Task: estimate the rev-vdW-DF2 on r2SCAN+rVV10 geometries result for the reaction La-O + H2O → La-OH + H-O of one molecule with one La-O bond in amorphous-phase La₂Si₂O₇ (at a representative 2.64 Å La–O bond, with the attacked La coordinated by 8 O, and the leaving O by 1 Si and 3 La at 94°, 98° and 113° to that bond) (remark: not checked against measurements; a learned potential made the glass; other bonds change too; the search is unsure in glasses with a metal).
Answer: energy of the molecule beside the bond before it reacts (relative to the free gas and the empty glass) -0.78 eV

Q: What does r2SCAN+rVV10 give for the reaction Si-CH3 + H2O → Si-OH + CH4 of one molecule with one Si-CH3 bond in hydrogenated amorphous silicon carbonitride (a-SiCN:H, 39 at.% H, Si₃₆N₂₂C₂₈H₅₄ cell) (for one 1.86 Å Si–C bond selected for low transition-state energy, attacked Si coordinated by 3 N and 1 C, leaving C by 3 H and 1 Si, at 109°, 112° and 113° to the breaking bond) (remark: not checked against measurements; the glass is a bond-switching model)?
A: The energy of the molecule beside the bond before it reacts (relative to the free gas and the empty glass) is -0.38 eV.

Q: What does PBE0-D3(BJ) on r2SCAN+rVV10 geometries give for the reaction Si-CH3 + HF → Si-F + CH4 of one molecule with one Si-CH3 bond in porous organosilicate glass (SiCOH) with two methyl groups to three Si (modelled as Si27C18O45H54) (at one 1.84 Å bond picked for a low transition state, with the attacked Si bonded to O at 1.62, O at 1.62, O at 1.63 and C at 1.84 Å, and the leaving C to H at 1.09, H at 1.10, H at 1.10 and Si at 1.84 Å at angles of 110°, 111° and 111° to the bond) (remark: not checked against measurements; the glass is a bond-switching model)?
A: The energy of the molecule beside the bond before it reacts (relative to the free gas and the empty glass) is -0.39 eV.

Task: estimate the r2SCAN+rVV10 result for the reaction Si-O + HF → Si-F + H-O of one molecule with one Si-O bond in amorphous-phase Si₂N₂O (attack on Si bonded to 1 O and 3 N, cleaving one typical 1.64 Å bond to O that bridges 2 Si at 122°) (remark: not checked against measurements; a learned potential made the glass).
Answer: energy of the molecule beside the bond before it reacts (relative to the free gas and the empty glass) -0.07 eV

Task: estimate the PBE0-D3(BJ) on r2SCAN+rVV10 geometries result for the reaction Si-O + H2O → Si-OH + H-O of one molecule with one Si-O bond in amorphous Zn2SiO4 (at one 1.65 Å bond picked as typical, with the attacked Si bonded to 4 O, and the leaving O to 1 Si and 2 Zn at angles of 117° and 134° to the bond) (remark: not checked against measurements; a learned potential made the glass; other bonds change too; the search is unsure in glasses with a metal).
Answer: energy of the molecule beside the bond before it reacts (relative to the free gas and the empty glass) -0.49 eV

Task: estimate the r2SCAN on r2SCAN+rVV10 geometries result for the reaction Si-O + H2O → Si-OH + H-O of one molecule with one Si-O bond in amorphous-phase SiO₂ (for one 1.63 Å Si–O bond chosen for its low-energy transition state, attacked Si coordinated by 4 O, leaving O by 2 Si, Si–O–Si angle 117°) (remark: not checked against measurements; a learned potential made the glass).
Answer: energy of the molecule beside the bond before it reacts (relative to the free gas and the empty glass) -0.24 eV

Task: estimate the rev-vdW-DF2 on r2SCAN+rVV10 geometries result for the reaction Si-OH + HCl → Si-Cl + H2O of one molecule with one Si-OH bond in SiO₂ glass with six Si atoms per OH group (represented by Si₃₆O₇₅H₆) (for cleavage of one typical Si–O bond of length 1.62 Å, Si center bound to 4 O, departing O bound to 1 H and 1 Si, Si–O–H angle 122°) (remark: not checked against measurements; the glass is a bond-switching model).
Answer: energy of the molecule beside the bond before it reacts (relative to the free gas and the empty glass) -0.33 eV

Task: estimate the r2SCAN on r2SCAN+rVV10 geometries result for the reaction La-O + NH3 → La-NH2 + H-O of one molecule with one La-O bond in amorphous-phase LaAlO₃ (one typical site: 2.33 Å bond, attacked La with 7 O neighbors, leaving O with 1 Al and 2 La neighbors, angles to the bond 98° and 131°) (remark: not checked against measurements; a learned potential made the glass; other bonds change too; the search is unsure in glasses with a metal).
Answer: energy of the molecule beside the bond before it reacts (relative to the free gas and the empty glass) 1.78 eV

Q: What does r2SCAN on r2SCAN+rVV10 geometries give for the reaction Si-Si + HF → Si-F + H-Si of one molecule with one Si-Si bond in a-Si:H with 10 at.% H (H₁₂Si₁₀₈ model) (one typical bond, r = 2.37 Å, CN = 4 for the attacked Si and 4 for the leaving Si, all neighbors Si, leaving-atom angles to the bond 90°/96°/116°) (remark: not checked against measurements; a learned potential made the glass; some cells of the glass have a lower form)?
A: The energy of the molecule beside the bond before it reacts (relative to the free gas and the empty glass) is 1.10 eV.

Task: estimate the PBE0-D3(BJ) on r2SCAN+rVV10 geometries result for the reaction Si-Si + H2O → Si-OH + H-Si of one molecule with one Si-Si bond in amorphous SiO_x (x = 1.5) in a supercell of composition Si₄₄O₆₆ (at a 2.33 Å bond chosen as representative, where the Si under attack is bound to 3 O and 1 Si and the departing Si to 1 O and 3 Si, the latter's back bonds at 104°, 108° and 114° to the bond) (remark: not checked against measurements; the glass is a bond-switching model).
Answer: energy of the molecule beside the bond before it reacts (relative to the free gas and the empty glass) -0.35 eV

Q: What does r2SCAN on r2SCAN+rVV10 geometries give for the reaction Si-C + HF → Si-F + H-C of one molecule with one Si-C bond in amorphous Si₄₀C₄₄H₆₀ (SiC:H, [H] = 42 at.%) (a single bond of length 1.9 Å selected for low TS energy, target Si bound to 4 C, departing C bound to 4 Si at 86°, 121° and 122° from the bond) (remark: not checked against measurements; the glass is a bond-switching model)?
A: The energy of the molecule beside the bond before it reacts (relative to the free gas and the empty glass) is -0.27 eV.

Task: estimate the r2SCAN+rVV10 result for the reaction Ti-O + H2O → Ti-OH + H-O of one molecule with one Ti-O bond in amorphous-phase TiSi₂O₆ (for cleavage of one typical Ti–O bond of length 1.79 Å, Ti center bound to 4 O, departing O bound to 1 Si and 1 Ti, Ti–O–Si angle 165°) (remark: not checked against measurements; a learned potential made the glass; other bonds change too; the search is unsure in glasses with a metal; counted from a lower form of the glass).
Answer: energy of the molecule beside the bond before it reacts (relative to the free gas and the empty glass) -0.90 eV

Q: What does PBE0-D3(BJ) on r2SCAN+rVV10 geometries give for the reaction Si-N + NH3 → Si-NH2 + H-N of one molecule with one Si-N bond in amorphous SiBCN with 8 at.% H (Si₂₈B₂₄N₅₄C₈H₁₀ model) (one representative bond, length 1.67 Å, reacting Si center with 3 N and 1 C neighbors, departing N with 3 Si at 124° and 140° relative to the bond) (remark: not checked against measurements; the glass is a bond-switching model; this glass's gap and easiest reactions may be those of defects)?
A: The energy of the molecule beside the bond before it reacts (relative to the free gas and the empty glass) is 2.49 eV.

Task: estimate the PBE0-D3(BJ) on r2SCAN+rVV10 geometries result for the reaction Hf-N + NH3 → Hf-NH2 + H-N of one molecule with one Hf-N bond in amorphous-phase Hf₂Si₂O₅N₂ (single representative bond, d(Hf–N) = 2 Å, attacked Hf bonded to 5 O + 1 N, leaving N to 2 Si + 1 Hf at 100° and 139° from the bond) (remark: not checked against measurements; a learned potential made the glass; other bonds change too; the search is unsure in glasses with a metal).
Answer: energy of the molecule beside the bond before it reacts (relative to the free gas and the empty glass) 0.23 eV

Task: estimate the r2SCAN on r2SCAN+rVV10 geometries result for the reaction P-O + H2 → P-H + H-O of one molecule with one P-O bond in BPSG with an atomic ratio B:P:Si = 3:2:14 (modeled as Si₂₈B₆P₄O₇₅) (for cleavage of one typical 1.56 Å bond between the P under attack (bound to 4 O) and the departing O (bound to 1 P and 1 Si, bond angle 143°)) (remark: not checked against measurements; the glass is a bond-switching model).
Answer: energy of the molecule beside the bond before it reacts (relative to the free gas and the empty glass) 0.38 eV

Task: estimate the r2SCAN on r2SCAN+rVV10 geometries result for the reaction Si-C + H2 → Si-H + H-C of one molecule with one Si-C bond in OSG network (SiCOH) of composition Si₃₂C₁₆O₄₈H₃₂ whose bridging units are 25% CH₂ (attack on Si bonded to 1 O and 3 C, cleaving one typical 1.87 Å bond to C that carries 2 H and 2 Si, at 109°, 110° and 116° to that bond) (remark: not checked against measurements; the glass is a bond-switching model).
Answer: energy of the molecule beside the bond before it reacts (relative to the free gas and the empty glass) 0.00 eV

Task: estimate the rev-vdW-DF2 on r2SCAN+rVV10 geometries result for the reaction Si-N + NH3 → Si-NH2 + H-N of one molecule with one Si-N bond in amorphous SiOCN with 11% H (modelled as Si40O40N18C10H14) (at one 1.73 Å bond picked as typical, with the attacked Si bonded to 2 O, 1 N and 1 C, and the leaving N to 3 Si at angles of 116° and 118° to the bond) (remark: not checked against measurements; the glass is a bond-switching model).
Answer: energy of the molecule beside the bond before it reacts (relative to the free gas and the empty glass) -0.64 eV

Task: estimate the r2SCAN+rVV10 result for the reaction Si-O + NH3 → Si-NH2 + H-O of one molecule with one Si-O bond in phosphosilicate glass (PSG) with P:Si = 1:8 (Si₃₂P₄O₇₄ model) (attack at the Si of one SiO4 unit, 1.6 Å bond taken as typical, leaving O shared by 2 Si with a bridging angle of 161°) (remark: not checked against measurements; the glass is a bond-switching model).
Answer: energy of the molecule beside the bond before it reacts (relative to the free gas and the empty glass) -0.44 eV

Task: estimate the PBE0-D3(BJ) on r2SCAN+rVV10 geometries result for the reaction Si-F + NH3 → Si-NH2 + HF of one molecule with one Si-F bond in F-doped silicon oxide (SiOF) with 7 at.% F (amorphous Si₃₆F₈O₆₈ model) (one 1.58 Å bond sampled as typical, leaving F initially bonded to 1 Si, attacked Si lying 1.58 Å from its F neighbour and 1.61, 1.61 and 1.61 Å from its three O neighbours) (remark: not checked against measurements; the glass is a bond-switching model).
Answer: energy of the molecule beside the bond before it reacts (relative to the free gas and the empty glass) -0.51 eV

Task: estimate the r2SCAN+rVV10 result for the reaction Si-CH3 + H2O → Si-OH + CH4 of one molecule with one Si-CH3 bond in low-k organosilicate glass (SiCOH) with a 1:3 CH3:Si ratio (Si₃₀C₁₀O₅₅H₃₀ supercell) (at one 1.83 Å bond picked as typical, with the attacked Si bonded to O at 1.61, O at 1.62, O at 1.64 and C at 1.83 Å, and the leaving C to 3 H and 1 Si at angles of 110°, 111° and 112° to the bond) (remark: not checked against measurements; the glass is a bond-switching model).
Answer: energy of the molecule beside the bond before it reacts (relative to the free gas and the empty glass) -0.36 eV

Q: What does r2SCAN on r2SCAN+rVV10 geometries give for the reaction Si-N + NH3 → Si-NH2 + H-N of one molecule with one Si-N bond in hydrogenated amorphous silicon carbonitride (a-SiCN:H, 21 at.% H, Si₄₆N₃₂C₂₆H₂₈ cell) (cleavage of one 1.84 Å bond selected for a low-lying TS, attacked Si coordinated to 1 N and 3 C, departing N to 3 Si at 84° and 132° relative to the cleaved bond) (remark: not checked against measurements; the glass is a bond-switching model; this glass's gap and easiest reactions may be those of defects)?
A: The energy of the molecule beside the bond before it reacts (relative to the free gas and the empty glass) is -0.08 eV.

Q: What does rev-vdW-DF2 on r2SCAN+rVV10 geometries give for the reaction Ti-O + H2O → Ti-OH + H-O of one molecule with one Ti-O bond in amorphous SrTiO3 (at one 1.76 Å bond picked for a low transition state, with the attacked Ti bonded to 5 O, and the leaving O to 1 Ti and 2 Sr at angles of 96° and 141° to the bond) (remark: not checked against measurements; a learned potential made the glass; other bonds change too; the search is unsure in glasses with a metal)?
A: The energy of the molecule beside the bond before it reacts (relative to the free gas and the empty glass) is -0.43 eV.

Task: estimate the PBE0-D3(BJ) on r2SCAN+rVV10 geometries result for the reaction Si-H + HBr → Si-Br + H2 of one molecule with one Si-H bond in amorphous SiN:H containing 20 at.% hydrogen (modeled as Si₄₄N₆₂H₂₆) (attack at Si bearing 1 H and 3 N, leaving H attached to 1 Si, one 1.48 Å bond chosen as representative) (remark: not checked against measurements; the glass is a bond-switching model).
Answer: energy of the molecule beside the bond before it reacts (relative to the free gas and the empty glass) 0.21 eV

Q: What does rev-vdW-DF2 on r2SCAN+rVV10 geometries give for the reaction Si-O + H2 → Si-H + H-O of one molecule with one Si-O bond in methyl-terminated OSG (SiCOH) with Me/Si = 1.0 (Si₂₂C₂₂O₃₃H₆₆ cell) (attack on Si bonded to 3 O and 1 C, cleaving one typical 1.63 Å bond to O that bridges 2 Si at 148°) (remark: not checked against measurements; the glass is a bond-switching model)?
A: The energy of the molecule beside the bond before it reacts (relative to the free gas and the empty glass) is 0.03 eV.